{"formula": "PrNi2B2C", "sg": "I4/mmm", "case": "(100) surface, 7.2 Å film", "xc": "SevenNet-l3i5 (machine-learned potential)", "surface formation energy [J/m²]": 1.4}
{"formula": "orthorhombic SnSiO4", "sg": "Pmn21", "case": "(100) slab, 4.4-Å-thick slab", "xc": "PBE", "remark": "doubtful: the gap is so narrow that the bands may be crossed or inverted", "theoretical direct gap Eg,dir [eV]": 0.044}